{"formula": "LuBi3O6", "sg": "R-3", "xc": "r2SCAN", "elastic shear modulus [GPa]": 35, "elastic modulus [GPa]": 87}
{"formula": "Li₄Ba₃Cu₂Ge₂SiS₁₂", "sg": "C2", "xc": "r2SCAN", "elastic shear modulus [GPa]": 28, "elastic modulus [GPa]": 69}
{"formula": "HoErReB₆", "sg": "Pbam", "xc": "r²SCAN+rVV10", "elastic shear modulus [GPa]": 204, "elastic modulus [GPa]": 470}
{"formula": "HfPt₅Si", "sg": "P4/mmm", "xc": "r2SCAN", "elastic shear modulus [GPa]": 93, "elastic modulus [GPa]": 247}
{"formula": "Y5Ni2Au3Pb5", "sg": "Imm2", "xc": "r2SCAN", "elastic shear modulus [GPa]": 36, "elastic modulus [GPa]": 94}
{"formula": "CsRh48Te8", "sg": "P2/m", "xc": "r²SCAN+rVV10", "elastic shear modulus [GPa]": 40, "elastic modulus [GPa]": 95}
{"formula": "Na₂InGaGe₄N₈", "sg": "P4̄", "xc": "r²SCAN+rVV10", "elastic shear modulus [GPa]": 73, "elastic modulus [GPa]": 191}
{"formula": "LiCu₃Si", "sg": "Cmcm", "xc": "r2SCAN", "elastic shear modulus [GPa]": 50, "elastic modulus [GPa]": 133}